Computed values

DFT-PBEsol predicts that AgBiO3 (C2/m) has a formation energy from the elements of -0.60 eV/atom.
PET-OMat-S (machine-learned potential) predicts that Ba2SrCaCu (P4/mmm) has a formation energy from the elements of 0.01 eV/atom.
SCAN gives Ga2TeSe (R3m) (remark: doubtful: it includes the strain energy of another functional's geometry) a formation energy from the elements of -0.47 eV/atom.
DFT-PBEsol predicts that RhAl2In (I-4m2) has a formation energy from the elements of -0.25 eV/atom.
DFT-PBEsol gives NiAl (Pmmn) a formation energy from the elements of -0.62 eV/atom. In the lab, NiAl (cubic, Pm-3m) shows a formation enthalpy of -118.4 kJ/mol (298 K).
DFT-r2SCAN predicts that ZrPdTe4 (P-3m1) has a formation energy from the elements of -0.68 eV/atom.
MACE-MPA-0 (machine-learned potential) gives Sn7S2Se2Te3 (C2/m) a formation energy from the elements of -0.36 eV/atom.
OFR2 gives L12 NiAu3 a formation energy from the elements of 0.10 eV/atom.
DFT (LDA) predicts that Sr3PdAl3Ge2 (P-62m) has a formation energy from the elements of -0.59 eV/atom.
DFT-HSE06 predicts that TiMoSe2Te2 (P-6m2) (remark: doubtful: it includes the strain energy of another functional's geometry) has a formation energy from the elements of -0.61 eV/atom.
DFT-PBEsol predicts that SrNiMnZn (R3m) has a formation energy from the elements of 0.08 eV/atom.
DFT-HSE06 predicts that CuPtSb (F-43m) has a formation energy from the elements of -0.34 eV/atom.
r2SCAN+rVV10 predicts that CdZnIn4O8 (R3m) has a formation energy from the elements of -1.74 eV/atom.
DFT-r2SCAN gives HfNb5Au2 (P-4m2) a formation energy from the elements of -0.18 eV/atom.
DFT-r2SCAN gives SmNi2P2 (Fmmm) a formation energy from the elements of -1.03 eV/atom.
r2SCAN+D3(BJ) predicts that InAlS3 (Cmc21) has a formation energy from the elements of -1.09 eV/atom.
DFT-r2SCAN gives NaCuAsO4 (I-4) a formation energy from the elements of -1.36 eV/atom.
AM05 predicts that ScZn2SbS6 (R3) (remark: doubtful: it includes the strain energy of another functional's geometry) has a formation energy from the elements of -0.60 eV/atom.
DFT (LDA) predicts that ScZnGa5 (P4/mmm) has a formation energy from the elements of -0.26 eV/atom.
MS-PBEl gives Cs2SeN2 (R-3m) a formation energy from the elements of -0.63 eV/atom.
PET-OMAD-S (machine-learned potential) predicts that Mg4IrCu (I422) has a formation energy from the elements of -0.24 eV/atom.
RPA@r2SCAN predicts that Nb2Mo2CN3 (P3m1) has a formation energy from the elements of -0.65 eV/atom.
DFT-HSE06 gives CaY2Cu2Au (I4mm) a formation energy from the elements of -0.41 eV/atom.
AM05 predicts that ZnSbP (I212121) has a formation energy from the elements of -0.01 eV/atom.